| compound | space group | theory | lattice constant a [Å] | unit-cell edge length c [Å] | density [g/cm3] | mean nearest-neighbor separation [Å] | minimum distance between any two atoms [Å] |
|---|---|---|---|---|---|---|---|
| Ti2WNi | P4/mmm | r²SCAN | 3.113 | 6.066 | 9.555 | 2.666 | 2.659 |